Crystal  Space group  Functional  Spin-wave stiffness constant D [meV Å²]  Micromagnetic exchange constant [pJ/m]
Rb5F6  C2/m  r²SCAN  117  0.17
intermetallic CoNi2Al3  P4/mmm  r²SCAN  818  4.4
WCrNiIr  Pmmm  r²SCAN  2030  16
rubidium potassium magnesium fluoride Rb4KMg3F12  Im-3m  r²SCAN  369  0.48
potassium strontium platinum oxide KSr3PtO6  R-3c  r²SCAN  411  1.0
Ba2Pt3RhO12  R-3m  r²SCAN  186  1.5